First-principles data

Task: estimate the PBEsol on HSE06 geometries result for Be at a substitutional site complexed with a single vacancy in C [Fd-3m] (charge -1, spin 1/2, about Cs symmetry, nucleus: C with 4 C at 1.51 to 1.55 Å, 1.51 Å from the atom with the most spin).
Answer: isotropic ¹³C hyperfine coupling constant -12.5 MHz, axial component b of the carbon-13 hyperfine tensor (A∥ = a + 2b) 1.02 MHz and spin-up minus spin-down electron count in the atom's Voronoi cell 0.002 electrons